Calculated properties

With r2SCAN meta-GGA, we obtain for Al3Co2Fe7 (Immm) (ordering with Immm symmetry, 33% of pairs unlike) (remark: doubtful: it includes the strain energy of another functional's geometry) an energy relative to the Immm order with 67% unlike pairs of -70.95 meV/atom.